Simulation summary

| Formula | Space group | System | Theory | Remark | Result |
|---|---|---|---|---|---|
| ordered GaP0.5As0.5 | P3m1, No. 156 | - | PBEsol | - | a 3.909 angstrom; unit cell dimension c 19.36 angstrom |
| ordered CuIn0.5Al0.5O2 | P-3m1, No. 164 | (10-10)-oriented surface, 10.6 Å film | LDA | - | electron affinity (EA) 5.0 eV |
| ordered LiTa0.25Nb0.75O3 | R3, No. 146 | - | MACE-MPA-0 (machine-learned potential) | - | B0 100 GPa |
| AlBN2 | Pmc21, No. 26 | (010)-oriented surface, 20.1 Å film | TPSS | doubtful: it includes the strain energy of another functional's geometry | specific surface energy 2.9 J/m^2 |